PBE run on Pb₂SnTiO₆ (P4mm, No. 99) finished: density = 8.125 g/cm³, mean distance to the nearest neighbour = 2.066 Å, lattice constant a = 5.669 Å, lattice constant c = 4.306 Å, mean distance from the Sn site to its 5 nearest neighbours = 2.072 Å
SevenNet-0 (machine-learned potential) run on Na₂As₂SnS₆ (P-3, No. 147) finished: elastic constant C44 = 3.44 GPa, Poisson's ratio (Hill average) = 0.329, longitudinal speed of sound in a polycrystal = 3.154 km/s, transverse speed of sound in a polycrystal = 1.594 km/s, elastic Debye temperature = 185.0 K
PBEsol run on Sr₂ZrPbO₆ (Pmm2, No. 25) finished: volume = 14.7 Å³/atom
PBE run on CdSnAsBi (R3m) finished: density = 6.293 g/cm³, mean distance to the nearest neighbour = 2.724 Å, lattice constant a = 4.578 Å, lattice constant c = 22.47 Å, mean distance from the As site to its 4 nearest neighbours = 2.656 Å